Simulation summary

Q: What does r2SCAN+rVV10 give for InSe in C2/m?
A: The mean In on-site force constant is 116 N/m and the mean Se on-site force constant is 103 N/m.

Task: estimate the r²SCAN result for HfTiSnO6 in P42nm.
Answer: mean Hf on-site force constant 336 N/m, mean Ti on-site force constant 293 N/m, mean Sn on-site force constant 401 N/m and mean O on-site force constant 216 N/m

Task: estimate the r²SCAN result for PbBAsO₅ in P3₁.
Answer: mean Pb on-site force constant 77 N/m, mean B on-site force constant 454 N/m, mean As on-site force constant 781 N/m and mean O on-site force constant 301 N/m

Task: estimate the r²SCAN result for CoGa₃ in P4₂/mnm.
Answer: mean Co on-site force constant 203 N/m and mean Ga on-site force constant 108 N/m

Q: What does r2SCAN+U give for Ba₂Mn₂O₅ in Imma?
A: The mean Ba on-site force constant is 115 N/m, the mean Mn on-site force constant is 255 N/m and the mean O on-site force constant is 106 N/m.

Task: estimate the r²SCAN result for melilite-type Ba₂MgSi₂O₇.
Answer: mean Ba on-site force constant 111 N/m, mean Mg on-site force constant 204 N/m, mean Si on-site force constant 730 N/m and mean O on-site force constant 280 N/m

Q: What does r²SCAN give for EuIrAgH₆ in F4̄3m?
A: The mean Eu on-site force constant is 111 N/m, the mean Ir on-site force constant is 493 N/m, the mean Ag on-site force constant is 19 N/m and the mean H on-site force constant is 89 N/m.

Q: What does r2SCAN+U give for CuFeAsO₆ in C2/c?
A: The mean Cu on-site force constant is 143 N/m, the mean Fe on-site force constant is 513 N/m, the mean As on-site force constant is 494 N/m and the mean O on-site force constant is 245 N/m.

Q: What does r²SCAN give for Cu₃AsSe₂S₂ in C2?
A: The mean Cu on-site force constant is 71 N/m, the mean As on-site force constant is 170 N/m, the mean Se on-site force constant is 119 N/m and the mean S on-site force constant is 130 N/m.

Task: estimate the r2SCAN+U+rVV10 result for AuTiF₆ in P1̄.
Answer: mean Au on-site force constant 228 N/m, mean Ti on-site force constant 456 N/m and mean F on-site force constant 129 N/m

Task: estimate the r²SCAN result for Li₃GaSiO₅ in Pna2₁.
Answer: mean Li on-site force constant 77 N/m, mean Ga on-site force constant 394 N/m, mean Si on-site force constant 737 N/m and mean O on-site force constant 288 N/m

Task: estimate the r²SCAN result for Ga₄SnO₈ in C2/m.
Answer: mean Ga on-site force constant 319 N/m, mean Sn on-site force constant 461 N/m and mean O on-site force constant 255 N/m

Q: What does r2SCAN+rVV10 give for K4CdCl6 in R-3c?
A: The mean K on-site force constant is 32 N/m, the mean Cd on-site force constant is 96 N/m and the mean Cl on-site force constant is 47 N/m.

Q: What does r²SCAN give for Ca₅Ga₂N₄ in Cmce?
A: The mean Ca on-site force constant is 113 N/m, the mean Ga on-site force constant is 156 N/m and the mean N on-site force constant is 144 N/m.

Q: What does r²SCAN give for monoclinic AgSbS₂ in C2/c?
A: The mean Ag on-site force constant is 57 N/m, the mean Sb on-site force constant is 138 N/m and the mean S on-site force constant is 109 N/m.

Task: estimate the r²SCAN result for Ba₂Lu₂O₅ in Ima2.
Answer: mean Ba on-site force constant 105 N/m, mean Lu on-site force constant 292 N/m and mean O on-site force constant 139 N/m

Task: estimate the r2SCAN+U result for MgNi₂F₆ in P3̄1m.
Answer: mean Mg on-site force constant 164 N/m, mean Ni on-site force constant 250 N/m and mean F on-site force constant 129 N/m

Q: What does r²SCAN give for Bi₂O₃ in P2₁/c?
A: The mean Bi on-site force constant is 221 N/m and the mean O on-site force constant is 142 N/m.

Task: estimate the r²SCAN result for Heusler Cu₂TiIn.
Answer: mean Cu on-site force constant 78 N/m, mean Ti on-site force constant 125 N/m and mean In on-site force constant 146 N/m

Task: estimate the r²SCAN result for NiSiTe in Pca21.
Answer: mean Ni on-site force constant 165 N/m, mean Si on-site force constant 123 N/m and mean Te on-site force constant 157 N/m

Task: estimate the r²SCAN result for La₃BeAlS₇ in P6₃.
Answer: mean La on-site force constant 116 N/m, mean Be on-site force constant 117 N/m, mean Al on-site force constant 127 N/m and mean S on-site force constant 110 N/m

Task: estimate the r²SCAN result for Gd2CuO4 in Cmce.
Answer: mean Gd on-site force constant 227 N/m, mean Cu on-site force constant 203 N/m and mean O on-site force constant 160 N/m

Task: estimate the r2SCAN+rVV10 result for Pr₂BC in C2/m.
Answer: mean Pr on-site force constant 124 N/m, mean B on-site force constant 262 N/m and mean C on-site force constant 227 N/m

Task: estimate the r²SCAN result for HfTi₂Ni₄Sb₄ in I4̄2m.
Answer: mean Hf on-site force constant 221 N/m, mean Ti on-site force constant 157 N/m, mean Ni on-site force constant 161 N/m and mean Sb on-site force constant 181 N/m